Calculated properties

added Ta atom in a-Ru70Ta30, largest interstitial voids as initial sites, relaxed, arithmetic mean over sites
functional: r2SCAN
remark: a learned potential made the glass
net Bader charge on Ta in the relaxed resting position: 1.09 e
Bader volume of Ta at its equilibrium site: 13.7 Å³
μ(Ta) at the equilibrium site: 0 μ_B
nearest-neighbour distance from Ta at its equilibrium position: 2.49 Å

HfZrO4 (Pc, #7), Ta-vacancy pair (TaHf–VHf), polar orthorhombic phase, Hf and Zr in alternate (001) planes, charge -3, atom: Ta with 7 O at 1.97 to 2.19 Å, part of the defect
functional: r2SCAN
Ta Bader charge q (ground state): 2.92 e